First-principles data

MgPbSSe (R3m) was studied in GLLB-SC, where its computed band gap equals 1.70 eV.
the orthorhombic Ge1 Pb3 Sn2 (010) surface (Imm2, No. 44) (7.0 Å thick) was studied in DFT (r2SCAN), where its computed band gap equals 0.00 eV.
A sheet of CdAsO3 was studied in PBE+SOC, where its computed band gap equals 1.18 eV.
Within hybrid DFT (HSE06), orthorhombic Ge1 Hg1 Se2 (Pmn2_1, No. 31) (remark: doubtful: the k-points may have missed a band edge, or a crossing of bands) is found to have a computed band gap of 1.00 eV.
Within PBEsol+D3, 3C-AlN is found to have a computed band gap of 3.18 eV. Measurements on it find a band gap of 5.34 eV (zincblende).
A (100) slab of Na3 Sn1 (~10 Å thick, outermost Na replaced by Zr) was studied in r²SCAN+D3(BJ)+SOC, where its computed band gap equals 0.00 eV.
orthorhombic Al1 In1 N4 Sc1 Y1 (Pmm2, No. 25) was studied in DFT-PBEsol, where its computed band gap equals 1.27 eV.
Within optB86b-vdW, the (11-20) surface of GeSiCSn (R3m) (5.6 Å film) is found to have a computed band gap of 0.00 eV.
cubic SnO2 (Pa-3, No. 205) was studied in GW (G0W0 from PBE), where its computed band gap equals 1.67 eV. In the lab, SnO2 (P42/mnm) shows a band gap of 3.5 eV (n-type electrode).
Within HSEsol, a two-dimensional (2D) nanosheet of O3 S2 Se1 Ti1 Zr1 is found to have a computed band gap of 1.41 eV.
Cu3TaSeS3 (R3m) was studied in DFT-PBEsol, where its computed band gap equals 1.77 eV.
Within hybrid DFT (HSE06), the monoclinic Pd1 Ru1 Si2 (001) surface (P2_1, No. 4) (9.4 Å thick) is found to have a computed band gap of 0.00 eV.
the beta-SnF2 (001) surface (16.5 Å thick) was studied in HSE06@PBE (remark: doubtful: the cells may differ in a second way, such as a distortion that only some of them made, so their differences needn't come from the stated change), where its computed band gap equals 4.30 eV.
orthorhombic Ge1 O4 Ti1 (Cmmm, No. 65) was studied in DFT-PBEsol, where its computed band gap equals 1.25 eV.
A (11-20) slab of Cd1 S1 (~8 Å thick, outermost S replaced by Se) was studied in HSE06@PBE, where its computed band gap equals 2.58 eV.
A (10-10) film of PdTe2 (about 10 Å thick, with Se for the outermost Te) was studied in LDA (VWN), where its computed band gap equals 0.00 eV.
Within DFT (r2SCAN), the hexagonal Co3 Ga1 (0001) surface (P6_3/mmc, No. 194) (4.0 Å thick) is found to have a computed band gap of 0.00 eV.
A two-dimensional (2D) nanosheet of rhombohedral I1 P1 Pb1 Sr1 (R3m, No. 160) (1 ML) was studied in HSE03, where its computed band gap equals 1.51 eV.
Within RPBE, c-BN is found to have a computed band gap of 4.49 eV. Experimentally, it has a band gap of 6.1 eV (cubic, single crystal, indirect, absorption onset, reflectance and transmittance).
orthorhombic B2 C1 Si1 Zn1 (Pmn2_1, No. 31) was studied in DFT-PBEsol, where its computed band gap equals 0.00 eV.
Within DFT-PBE, the CsCl-type IrAl (110) surface (8.5 Å thick) is found to have a computed band gap of 0.00 eV.
Within HSE03, monoclinic Hg7 S1 Se1 Te5 (Cm, No. 8) (remark: doubtful: the step to a band edge, which was taken from another method's bands, may not hold here) is found to have a computed band gap of 0.00 eV.
A two-dimensional (2D) nanosheet of vulcanite CuTe (1 ML) was studied in optB86b-vdW, where its computed band gap equals 0.00 eV.
Within SCAN, aragonite-type PbCO3 is found to have a computed band gap of 3.72 eV. As measured, it has a band gap of 4.4 eV.